According to r2SCAN+rVV10, a (1 0 0)-oriented tetragonal ordered Mg$_{0.8}$Hg$_{0.2}$S surface (I4/m, no. 87) has a surface energy σ of 0.68 J m⁻².
At the DFT-r2SCAN level, a (0 1 1)-oriented monoclinic ordered LiTe$_{0.5}$S$_{1.5}$ surface (P2$_1$/c, no. 14) shows a surface energy σ of 0.20 J m⁻².